Simulation summary

At the DFT (r2SCAN) level, MgMn4Ta [F-43m, no. 216] shows a nearest-neighbour Mn–Mn distance of 2.46 Å, a minimum Mg–Mn interatomic distance of 2.89 Å and a minimum Ta–Mn interatomic distance of 2.90 Å.
At the DFT (r2SCAN) level, GePd2Pt [P4/mmm, no. 123] shows a ρλ along the worst axis of 38.6 ×10⁻¹⁶ Ω m².
According to r2SCAN+U+rVV10, Rb2VI5Br [Fmm2] has a rubidium 4p occupation number per atom of 6.0, an occupied Rb 4p band center relative to the Fermi level of -10.24 eV, a vanadium 3d occupation number per atom of 3.6, an occupied V 3d band center relative to the Fermi level of -1.92 eV, an iodine 5p occupation number per atom of 5.4 and an occupied I 5p band center relative to the Fermi level of -1.63 eV.
According to r2SCAN+rVV10, K8O6Pu [R-3, no. 148] has an elastic modulus c11 of 50.7 GPa, an elastic modulus c12 of 17.5 GPa, an elastic modulus c13 of 4.3 GPa, an elastic modulus c33 of 27.3 GPa, an elastic modulus c44 of 0.7 GPa and an elastic modulus c14 of 0.1 GPa.
At the DFT (r2SCAN) level, Ca2Na3O6Re [C2/m, no. 12] shows a hole effective mass mh* at 18° from [001] of 32 mₑ.
At the DFT (r2SCAN) level, AuS2Sc [R-3m, no. 166] shows an average electron effective mass of 0.63 mₑ.
At the r2SCAN+rVV10 level, Bi4CaSr5 [C2/m, no. 12] shows an elastic modulus c46 of 0.0 GPa.
At the DFT (r2SCAN) level, La3PtN [Pnma] shows a Vzz(N) of -0.26 ×10²¹ V/m², an asymmetry parameter of the electric field gradient at N of 0.75, a magnitude of CQ(N) of 0.128 MHz and a N NQR frequency ν_NQR (highest line) of 0.120 MHz.